When a neutral Si interstitial in β-tin Si (I41/amd) (32-atom cell, from the pure elements) is calculated with DFT (PBE) (remark: doubtful: it includes the strain energy of another functional's geometry), the formation energy E<sub>f</sub> is 2.1 eV.
When a neutral missing Hf atom in HfTaTe<sub>4</sub> (P-3m1, trigonal) (vs. pure elements, 24 atoms/cell) is calculated with r2SCAN+D3(BJ), the formation energy E<sub>f</sub> is 4.6 eV.
We ran SevenNet-l3i5 (machine-learned potential) on a neutral Al vacancy in C15 ScAl2 (Fd-3m) (24-atom cell, Sc-rich) and found that its formation energy E<sub>f</sub> is 0.7 eV.
We ran vdW-DF-cx on a neutral Si vacancy (site 3 of 3) in Pd2Ni2GeSi3 (Pm) (32-atom cell, from the pure elements) (remark: doubtful: it includes the strain energy of another functional's geometry) and found that its formation energy E<sub>f</sub> is 1.6 eV.
When neutral Si on the Sn site (4-fold site) in ordered Sn<sub>0.5</sub>Ge<sub>0.25</sub>Si<sub>0.25</sub>O<sub>2</sub> (I-4, tetragonal) (vs. pure elements, 24 atoms/cell) is calculated with r2SCAN+D3(BJ) (remark: doubtful: it includes the strain energy of another functional's geometry), the formation energy E<sub>f</sub> is -0.6 eV.
When the neutral As self-interstitial in CuAu-ordered In<sub>0.5</sub>Al<sub>0.5</sub>As (vs. pure elements, 32 atoms/cell) is calculated with DFT (PBE), the formation energy E<sub>f</sub> is 2.7 eV.
We ran DFT (PBEsol) on neutral Zr on the Ti site in HfZrTiN<sub>3</sub> (P3m1, trigonal) (referenced to the elemental phases, 24 atoms per supercell, biaxial ε<sub>∥</sub> = +1.5% in (0001)) and found that its formation energy E<sub>f</sub> is -0.1 eV.
We ran LAK on a neutral missing Sn atom in SnWO<sub>4</sub> (I4<sub>1</sub>md, tetragonal) (vs. pure elements, 24 atoms/cell) (remark: doubtful: it includes the strain energy of another functional's geometry) and found that its formation energy E<sub>f</sub> is -1.0 eV.
When neutral S on the Se site in ordered SnS<sub>0.5</sub>Se<sub>0.5</sub> (Pmn2<sub>1</sub>, orthorhombic) (vs. pure elements, 32 atoms/cell) is calculated with DFT-LDA (remark: doubtful: it includes the strain energy of another functional's geometry), the formation energy E<sub>f</sub> is -0.2 eV.
When neutral As on the S site (next to 1 P) in Na<sub>6</sub>AsPS<sub>8</sub> (P-4, tetragonal) (vs. pure elements, 32 atoms/cell) is calculated with DFT (PBEsol), the formation energy E<sub>f</sub> is 2.5 eV.
When a neutral missing P atom (next to 3 Al and 1 Ga) in ordered Al<sub>0.875</sub>Ga<sub>0.125</sub>P<sub>0.5</sub>As<sub>0.5</sub> (Pmm2, orthorhombic) (vs. pure elements, 32 atoms/cell) is calculated with SevenNet-l3i5+D3(BJ) (machine-learned potential), the formation energy E<sub>f</sub> is 3.6 eV.
We ran DFT (PBEsol) on a neutral missing Ba atom (next to 4 Al, 8 Ba and 3 Sb) in Ba<sub>2</sub>AlSb (Amm2, orthorhombic) (vs. pure elements, 32 atoms/cell) (remark: doubtful: it includes the strain energy of another functional's geometry) and found that its formation energy E<sub>f</sub> is 2.4 eV.